First-principles data

Crystal & System & Theory & Remark & Result \\
\hline
otherwise H-saturated Si(001)(2×1) containing rebonded SB steps & reaction GeH3* + H* → GeH2* + H2(g) (elimination from an adsorbed fragment; the group's H leaves with the other site's H, and its Ge atom bonds to that site) at two neighbouring rebonded atoms at a step's foot (Si-GeH3 and Si-H), 4.73 nm² cell & r2SCAN+rVV10 & not checked against measurements & forward reaction barrier, Ea,fwd 2.75 eV; barrier for the back reaction of the adsorbed products 1.71 eV \\
methylated a-SiO₂ representing SiOCH, with surface densities of 2.8 nm⁻² for Si-CH₃ and 1.4 nm⁻² for OH & reaction O-H* + MoOF4 → O-MoOF3* + HF, 1.45 nm² cell & rev-vdW-DF2//r2SCAN+rVV10 & r2SCAN+rVV10 missed its lab check on barriers; one patch of a glass that a learned potential made; the slab may have a lower form & reaction barrier from the adsorbed state 0.78 eV; apparent activation energy relative to the separated reactants 0.07 eV \\
otherwise H-covered Si(001) with a (2×1) reconstruction & reaction SiH2CH3* + H* → SiH2* + CH4(g) (elimination from an adsorbed fragment; the group's CH3 leaves with the other site's H) at neighbouring atoms of two dimers in one row (Ge-SiH2CH3 and Ge-H), 2.36 nm² cell & RPBE//r2SCAN+rVV10 & not checked against measurements & forward reaction barrier, Ea,fwd 2.57 eV \\